DFT results

Q: What does harmonic transition-state theory on rev-vdW-DF2 give for adsorbed AlH(CH3)2 → adsorbed Al(CH3)2 + adsorbed H on Al/Ni-terminated NiAl(110) bearing 1.2 iPr-amd ligands per nm² (1.64 nm² cell, iPr-amd: N,N'-diisopropylacetamidinate) (remark: this method missed its lab check on clean surfaces' barriers)?
A: The log10 of the forward rate coefficient in s⁻¹ at 200 °C is 12.6, the log10 of the forward rate coefficient in s⁻¹ at 300 °C is 12.7, the log10 of the forward rate coefficient in s⁻¹ at 400 °C is 12.8, the common logarithm of the rate constant of the back reaction in s⁻¹ per site, at 300 °C and unit coverages is 11.0 and the log10 of the reactive sticking coefficient at 300 °C, neglecting site blocking by the layer is 0.0.

Q: What does harmonic transition-state theory on r2SCAN+rVV10//rev-vdW-DF2 give for *MoO2I2 → *MoOI2 + *O on CH3*-precovered Mo(321), 7.2 CH3* nm⁻² (lateral cell area: 1.11 nm²) (remark: the same calculation in rev-vdW-DF2 missed its lab check on clean surfaces' barriers; the layer rearranges into a higher form than its reference, and a lower one may exist; the saddle has no imaginary mode on a rigid slab; the search may have missed a lower arrangement of the layer; may be too fast, as any rise to the separated fragments isn't counted)?
A: The log10 of the forward rate coefficient in s⁻¹ at 200 °C is 7.2, the log10 of the forward rate coefficient in s⁻¹ at 300 °C is 8.1 and the log10 of the forward rate coefficient in s⁻¹ at 400 °C is 8.7.

Task: estimate the harmonic transition-state theory on optB88-vdW//rev-vdW-DF2 result for SiH4(a) → SiH3(a) + H(a) on Si-terminated NbSi2(10-12) predosed to a coverage of 6.5 Br atoms/nm² (lateral cell area: 1.53 nm²) (remark: the same calculation in rev-vdW-DF2 missed its lab check on clean surfaces' barriers; the surface itself rearranges).
Answer: log10 of the forward rate coefficient in s⁻¹ at 200 °C 2.4, log10 of the forward rate coefficient in s⁻¹ at 300 °C 3.8, log10 of the forward rate coefficient in s⁻¹ at 400 °C 4.7, common logarithm of the rate constant of the back reaction in s⁻¹ per site, at 300 °C and unit coverages 6.4 and log10 of the reactive sticking coefficient at 300 °C, neglecting site blocking by the layer -7.8

Task: estimate the harmonic transition-state theory on optB88-vdW//rev-vdW-DF2 result for the reaction Ir(CH2CHCHCH2)(Cp)* + O* → Ir(cyclo[CCHCHCHCH])(CH2CHCHCH2)* + OH* on Ir(100) (remark: the same calculation in rev-vdW-DF2 missed its lab check on barriers).
Answer: 200 °C forward rate constant per site at unit coverages, log10(k/s⁻¹) 11.8, 300 °C forward rate constant per site at unit coverages, log10(k/s⁻¹) 11.9 and 400 °C forward rate constant per site at unit coverages, log10(k/s⁻¹) 11.9

Task: estimate the harmonic transition-state theory on RPBE//rev-vdW-DF2 result for chd(ads) → cyclo[CH2CHCHCHCHCH](ads) + H(ads) on C2H5-precovered Ru(0001) (4.9 C2H5 per nm²) (1.02 nm² cell, chd: 1,3-cyclohexadiene) (remark: the layer has a lower arrangement that the search missed; the layer rearranges into a higher form than its reference, and a lower one may exist; the search may have missed a lower arrangement of the layer; may be too fast, as any rise to the separated fragments isn't counted; the reactant is unbound in this method, so this means little).
Answer: log10 of the forward rate coefficient in s⁻¹ at 200 °C 10.5, log10 of the forward rate coefficient in s⁻¹ at 300 °C 11.0 and log10 of the forward rate coefficient in s⁻¹ at 400 °C 11.3

Task: estimate the harmonic transition-state theory on RPBE//rev-vdW-DF2 result for the reaction AlH2(Cp)* → AlH2* + (Cp)* on Al/Ru-terminated RuAl(110) (remark: an adsorbate's ring lies on the surface, and has nearly left its metal; only an estimate, as no saddle converged; further bonds break past the saddle).
Answer: log10 of the forward rate coefficient in s⁻¹ at 200 °C 6.1, log10 of the forward rate coefficient in s⁻¹ at 300 °C 7.6 and log10 of the forward rate coefficient in s⁻¹ at 400 °C 8.6

Q: What does harmonic transition-state theory on optB88-vdW//rev-vdW-DF2 give for Rh(CH2CHCH2)(CO)2* → Rh(CH2CHCH)(CO)2* + H* on Rh(211) precovered with 7.5 O/nm² (lateral cell area: 1.07 nm²) (remark: the same calculation in rev-vdW-DF2 missed its lab check on clean surfaces' barriers; the layer rearranges into a higher form than its reference, and a lower one may exist; may be too fast, as any rise to the separated fragments isn't counted)?
A: The log10 of the forward rate coefficient in s⁻¹ at 200 °C is 7.2, the log10 of the forward rate coefficient in s⁻¹ at 300 °C is 8.2, the log10 of the forward rate coefficient in s⁻¹ at 400 °C is 8.9 and the log10 of the reactive sticking coefficient at 300 °C, neglecting site blocking by the layer is 0.0.

Task: estimate the harmonic transition-state theory on rev-vdW-DF2 result for Cl atom transfer from adsorbed AlCl2 to the Al-terminated Ni2Al3(10-11) surface, leaving AlCl* (remark: this method missed its lab check on barriers).
Answer: log10 of the forward rate coefficient in s⁻¹ at 200 °C 10.6, log10 of the forward rate coefficient in s⁻¹ at 300 °C 10.9, log10 of the forward rate coefficient in s⁻¹ at 400 °C 11.2 and common logarithm of the rate constant of the back reaction in s⁻¹ per site, at 300 °C and unit coverages 6.4

Q: What does harmonic transition-state theory on optB88-vdW//rev-vdW-DF2 give for the reaction Si2Cl6* → SiCl2SiCl3* + Cl* on Si-terminated TaSi2(10-12) precovered with 2.6 N(CH3)2 per nm² (1.53 nm² cell) (remark: the same calculation in rev-vdW-DF2 missed its lab check on clean surfaces' barriers; may be too fast, as any rise to the separated fragments isn't counted)?
A: The log10 of the forward rate coefficient in s⁻¹ at 200 °C is 1.1, the log10 of the forward rate coefficient in s⁻¹ at 300 °C is 3.2, the log10 of the forward rate coefficient in s⁻¹ at 400 °C is 4.6 and the log10 of the reactive sticking coefficient at 300 °C, neglecting site blocking by the layer is -6.0.

Q: What does harmonic transition-state theory on rev-vdW-DF2 give for the reaction Ta(HI)(NH)I4* → Ta(NH)I4* + HI* on N-terminated ε-TaN(10-11) (remark: this method missed its lab check on barriers; further bonds break past the saddle)?
A: The log10 of the forward rate coefficient in s⁻¹ at 200 °C is 12.2, the log10 of the forward rate coefficient in s⁻¹ at 300 °C is 12.2 and the log10 of the forward rate coefficient in s⁻¹ at 400 °C is 12.2.

Task: estimate the harmonic transition-state theory on RPBE//rev-vdW-DF2 result for the reaction Hf(CH3O)(MeCp)2N* → Hf(MeCp)2N* + CH3O* on Hf/N-terminated HfN(100).
Answer: log10 of the forward rate coefficient in s⁻¹ at 200 °C 4.3, log10 of the forward rate coefficient in s⁻¹ at 300 °C 6.0 and log10 of the forward rate coefficient in s⁻¹ at 400 °C 7.1

Q: What does harmonic transition-state theory on r2SCAN+rVV10//rev-vdW-DF2 give for the reaction Pt(CH3)3(Cp)* → Pt(CH2)(CH3)2(Cp)* + H* on Si-terminated PtSi(011) (axes b < a < c) precovered with 17.7 Pt per nm² (lateral cell area: 1.58 nm²) (remark: the same calculation in rev-vdW-DF2 missed its lab check on clean surfaces' barriers; an adsorbed state may be short-lived; the barrier may be far too high, as the path may not begin at the reactant's lowest pose; may be too fast, as any rise to the separated fragments isn't counted)?
A: The log10 of the forward rate coefficient in s⁻¹ at 200 °C is 8.0, the log10 of the forward rate coefficient in s⁻¹ at 300 °C is 8.9 and the log10 of the forward rate coefficient in s⁻¹ at 400 °C is 9.6.